Computed values

Within rev-vdW-DF2, Al(C2H5)(EtCp) adsorbed on Al/Co-terminated CoAl(110) (remark: the program warned about an electronic state) is found to have a minimum bond length from adsorbed-species aluminum to surface cobalt of 2.43 Å, a shortest Al(adsorbate)–Al(surface) bond length of 2.54 Å, a minimum bond length from adsorbed-species carbon to surface cobalt of 2.07 Å, a minimum bond length from adsorbed-species carbon to surface aluminum of 2.22 Å, a d_max(Al-C) within the adsorbate of 2.25 Å and a longest C-C bond length in the adsorbate of 1.54 Å.